formula & symmetry & theory & volume V after geometry optimisation with a machine-learned force field [A^3/atom] & MLFF-predicted E_form after MLFF relaxation [eV per atom] & ML-potential decomposition energy (negative if stable, all structures relaxed with the same potential) [meV/atom] \\
\hline
CeTi4C4 & I4/m & the learned potential PET-OMATPES, at its own relaxed structure and not DFT's & 13.19 & -0.732 & 139 \\
CoAcO₃ & #74 & the learned potential PET-OMATPES, at its own relaxed structure and not DFT's & 11.82 & -2.531 & -79 \\
AgZnTaTe₄ & #16 & the learned potential PET-MAD, at its own relaxed structure and not DFT's & 34.53 & -0.332 & 64 \\
Mn₄Ge₂C & #139 & the learned potential PET-OMATPES, at its own relaxed structure and not DFT's & 14.36 & -0.186 & 63 \\